First-principles data

| compound | space group | case | method | remark | result |
|---|---|---|---|---|---|
| Mo₂Ta₂C₃ | C2/m, #12 | (010) face, 4.6 Å slab | HSE06 | doubtful | density of states within about 0.2 eV of the Fermi level 0.313 states/eV per atom |
| Al₃GaIn₂Sb₆ | P3m1, #156 | neutral In vacancy defect (site 1 of 2), supercell of 36 atoms | r2SCAN | - | mean outward shift of the defect site's first shell of neighbours -0.412 Å; largest shift of a host atom 0.488 Å |